First-principles data

Calculations on substitutional nitrogen on the oxygen site (next to 4 La) in pyrochlore La2Ir2O7 (1 out of 28) with DFT-PBEsol yield a density of states within about 0.4 eV of the Fermi level of 0.412 states/eV per atom. Calculations on a neutral missing cobalt atom in Nb3Mo3CoAl (R3) (32-site supercell) with DFT (r2SCAN) yield a density of states within about 0.4 eV of the Fermi level of 0.862 states/eV per atom, a spin polarisation near the Fermi level of 7.48 %, a net spin moment of the cell of 6.778 μB and a largest spin moment on one atom of 1.707 μB.